DFT results

Q: What does B3LYP-D4/C-PCM give for the third transition state in the aqueous oxidation of the Si-Si bond of Si(OH)3-SiH3 (a cluster model of silicon) by H2O2 (3 further explicit waters, etchant at 1 mol/L, multistep oxidation; at this point: Si-O forms, Si-Si breaks, O-O breaks and 2 H transfers)?
A: The Si-Si distance (bond to the leaving group) is 2.458 Å and the magnitude of the imaginary frequency is 457 cm-1.

Task: estimate the r2SCAN+rVV10 with HSE06 band edges result for Ge incorporated on the S sublattice in 2H-tungsten(IV) sulfide (remark: may be too deep; only probably shallow).
Answer: transition level above valence band (0/-1) 0.04 eV and transition level below conduction band (0/-1) 1.54 eV

Q: What does r2SCAN on HSE06 geometries give for Ru incorporated on the Zn sublattice in ZnO (zinc monoxide) (charge +3, spin 1/2, about Cs symmetry, nucleus: O with 1 Ru at 1.84 Å and 3 Zn at 2.12 to 2.17 Å, 1.84 Å from the atom with the most spin, mean of 2 alike) (remark: in a test radical the isotropic part was over 25% off the all-electron value)?
A: The isotropic ¹⁷O hyperfine coupling a is -4.61 MHz and the axial ¹⁷O hyperfine coupling b (A∥ = a + 2b) is -6.81 MHz.

Task: estimate the transition-state theory on rev-vdW-DF2//r2SCAN+rVV10 result for HfCl4 adsorbed on a full inhibitor layer of acetylacetone (enol) (bound by Hacac + OH* → C5H7O2* + H2O; 2.8 per nm²), less one molecule per cell, on wurtzite CoO(0001) with 5.7 bridging OH per nm² (a model of native cobalt oxide) (1.40 nm² slab cell, gas phase at 10 Pa) (remark: not checked against measurements; this method nearly closes the oxide's gap; with estimated vibrations).
Answer: log10 of the equilibrium fractional coverage by the intact molecule, ignoring reactions (250 °C) 0.0